DFT results

* monoclinic Li3LuO3 (space group P21/m): r2SCAN meta-GGA formation energy from the elements -2.62 eV atom⁻¹
* orthorhombic Ni2GeP (space group Pbca): r2SCAN meta-GGA formation energy from the elements -0.36 eV atom⁻¹
* tetragonal TmYBi2 (space group I41/amd): r2SCAN meta-GGA formation energy from the elements -1.08 eV atom⁻¹
* Gd8Si4O19 (space group P21): r2SCAN meta-GGA formation energy from the elements -3.49 eV atom⁻¹
* rhombohedral TlInO2 (space group R-3m): r2SCAN meta-GGA formation energy from the elements -1.34 eV atom⁻¹
* RuIr4 (space group I4/m): r2SCAN meta-GGA formation energy from the elements -0.03 eV atom⁻¹
* hexagonal LiBeSb (space group P63mc): r2SCAN meta-GGA formation energy from the elements -0.34 eV atom⁻¹
* rhombohedral Mg2SnO4 (space group R3m), spin polarisation off: r2SCAN meta-GGA formation energy from the elements -2.45 eV atom⁻¹
* tetragonal Ti2OsIr2Ge2 (space group I-42d): r2SCAN meta-GGA formation energy from the elements -0.69 eV atom⁻¹
* Co23B6 (space group Fm-3m): r2SCAN meta-GGA formation energy from the elements -0.09 eV atom⁻¹
* ScNiGe (space group Pnma): r2SCAN meta-GGA formation energy from the elements -0.85 eV atom⁻¹
* BeSnF4 (space group Cm): r2SCAN+rVV10 formation energy from the elements -2.97 eV atom⁻¹
* rhombohedral Mg4As2Te (space group R-3m): r2SCAN meta-GGA formation energy from the elements -0.70 eV atom⁻¹
* monoclinic Ba2Cu2HfTe5 (space group C2/m): r2SCAN meta-GGA formation energy from the elements -1.14 eV atom⁻¹
* cubic NbSe (space group P-43m): r2SCAN meta-GGA formation energy from the elements -0.65 eV atom⁻¹
* Ca4Ni4CrO3(PO4)(P2O7)3 (space group P1): r2SCAN+U formation energy from the elements -2.53 eV atom⁻¹
* monoclinic Gd8IrTa7O32 (space group C2): r2SCAN meta-GGA formation energy from the elements -3.31 eV atom⁻¹
* monoclinic CaAl2O4 (space group P21/m): r2SCAN meta-GGA formation energy from the elements -3.31 eV atom⁻¹; vs lab value: CaAl2O4 (P21/c): formation enthalpy -560 kcal/mol, or -3.47 eV/atom (298 K)
* LaOs2Si (space group Cmcm): r2SCAN+rVV10 formation energy from the elements -0.44 eV atom⁻¹
* 10H-SiC (space group P3m1): HSE06+D3 formation energy from the elements -0.35 eV atom⁻¹; vs lab value: SiC (β, cubic, F-43m): formation enthalpy -65.3 kJ/mol, or -0.338 eV/atom (298 K)
* orthorhombic Zr3SiC (space group Cmcm): r2SCAN meta-GGA formation energy from the elements -0.88 eV atom⁻¹
* monoclinic HfTaNbC3 (space group C2/m): r2SCAN meta-GGA formation energy from the elements -0.83 eV atom⁻¹
* tetragonal Cs4Li3TaAs4 (space group I-42m): optB86b-vdW formation energy from the elements -0.67 eV atom⁻¹
* Cu4Sn2I (space group R-3m): r2SCAN+rVV10 formation energy from the elements 0.07 eV atom⁻¹